First-principles data

Crystal & System & Theory & Remark & Infrared intensity per cell for polarization perpendicular to the surface [km/mol] \\
\hline
Si0.5Ge0.5(100) with OH on the Si atom and H on the Ge atom of every dimer, alternating sides along the row & band of the bend of OH bonded to Si (mixed with the Si-O stretch of OH bonded to Si; motion of the slab's own bonds; one mode per cell) at the reacting site before the step O-H* + Hf(NMe2)4 → O-Hf(NMe2)3* + HNMe2, 1.2 nm² per periodic cell & rev-vdW-DF2 & not checked against measurements; one random arrangement of the alloy & 8.4 \\
α-cristobalite SiO2(101) with 4.9 single silanols per nm² & band of the bend of CH bonded to two C and Mg (mixed with the C-C stretch of CH bonded to two C and Mg; the highest in wavenumber of 4 such; 2 modes per cell) at the reacting site after the step O-SiMe3* + MgCp2 → O-Mg(C5H5)* + Si(C5H5)Me3 (earlier: SiMe3(NMe2) binds at O-H and loses NMe2 as HNMe2), 1.6 nm² cell & GGA-PBEsol & not checked against measurements; the product may have lower forms & 0.6 \\
hydroxylated (-111) face of monoclinic-phase HfO2 with singly coordinated OH at 2.3 nm⁻² and bridging OH at 2.3 nm⁻² & band of the bend of OH bonded to two Hf (the higher in wavenumber of 2 such; 2 modes per cell) at the reacting site before the step O-H* + Si2Cl6 → O-Si(SiCl3)Cl2* + HCl (SiCl3 = trichlorosilyl), 1.3 nm² per periodic cell & rev-vdW-DF2 & not checked against measurements & 1.4 \\
(0001) surface of β-Si3N4 bearing 6.0 NH2 and 6.0 NH per square nanometer & band of the bend of CH bonded to two C (mixed with the skeletal bend at C bonded to two C and Si; the 8th highest in wavenumber of 9 such; one mode per cell) at the reacting site after the step N-H* + SiPh(OMe)3 → N-SiPh(OMe)2* + MeOH, 1.5 nm² per periodic cell & r2SCAN+rVV10 & not checked against measurements; the product may have lower forms & 7.5 \\
Ir(111), with a quarter layer of O in fcc hollows (2×2) & band of the skeletal bend at C bonded to three C and Ru (mixed with the skeletal bend at CH bonded to two C and Ru; the 3rd highest in wavenumber of 4 such; 2 modes per cell) at the reacting site after the step Ru(EtCp)2 → C14H17Ru* + H* (Ru(EtCp)2 dissociates at a C-H bond of an ethyl's CH3), 1.0 nm² cell & r2SCAN+rVV10 & not checked against measurements; the product may have lower forms & 1.7 \\
a-InGaZnO4 surface at a coverage of 6.9 OH/nm² & band of the O-H stretch of hydrogen-bonded OH bonded to Ga and In (the higher in wavenumber of 2 such; one mode per cell) at the reacting site after the step O-H* + WF6 → O-WF5* + HF, 1.2 nm² per periodic cell & rev-vdW-DF2 & not checked against measurements; one small patch, and a learned potential made the glass; the product may have lower forms & 17 \\
adsorbate-free Mo(110) & band of the C-H stretch of CH bonded to two C and Co (the higher in wavenumber of 2 such; 3 modes per cell) at the reacting site after the step CoCp(CO)2 → Co(C5H5)(CO)* + CO*, 1.1 nm² per periodic cell & r2SCAN+rVV10 & not checked against measurements; the product may have lower forms & 1.0 \\
Ru(0001), with a quarter layer of O in hcp hollows (2×2) & band of the C-C stretch of CH bonded to two C and Ru (the 3rd highest in wavenumber of 3 such; 3 modes per cell) at the reacting site after the step RuCp2 → C10H9Ru* + H* (RuCp2 dissociates at a C-H bond of a ring), 1.0 nm² per periodic cell & rev-vdW-DF2 & not checked against measurements; the product may have lower forms & 5.0 \\